Calculated properties

formula & case & method & remark & (0/-1) charge transition level above the VBM of In0.5Ga0.5As [eV] & depth of the (0/-1) level below the In0.5Ga0.5As conduction band minimum [eV] & 0/-1 trap level above the valence band edge of amorphous Al2O3 [eV] & trap level (0/-1) below EC of a-Al2O3 [eV] \\
\hline
near-interface Ga vacancy, Al2O3 on (110) In0.5Ga0.5As & depth 9.1 Å in In0.5Ga0.5As from interface 2, the lower (110) In0.5Ga0.5As face in contact with Al2O3, bonded to 4 As & HSE & one site in one model; one charge is only metastable; the defect moves or rebonds away from this site; this method missed its lab check & 0.58 & -0.06 & 3.95 & 1.49 \\